Simulation summary

antipolar orthorhombic (Pbca) HfO₂ doped with 3.12 cat.% Ca, charge-compensated by oxygen vacancies on 1.56% of the O sites, clamped to the polar phase's (001) plane at -1% biaxial strain, in its own lowest orientation, one quasi-random Hf31CaO63 cell / r2SCAN+rVV10 / effective coordination of Ca atoms 6.0 / mean Ca bond length 2.290 Å / effective coordination of Hf atoms 6.7 / mean Hf bond length 2.124 Å / effective coordination of O atoms 3.4 / mean O bond length 2.125 Å
monoclinic P21/c Hf₀.₅Zr₀.₅O₂ with 3.12% cation-site Ca doping and 1.56% of O sites vacant for charge compensation, clamped to the polar phase's (001) plane at +2% biaxial strain, in its own lowest orientation, one quasi-random Zr16Hf15CaO63 cell / r2SCAN+rVV10 / effective coordination of Ca atoms 5.9 / mean Ca bond length 2.269 Å / effective coordination of Hf atoms 6.6 / mean Hf bond length 2.122 Å / effective coordination of Zr atoms 6.6 / mean Zr bond length 2.137 Å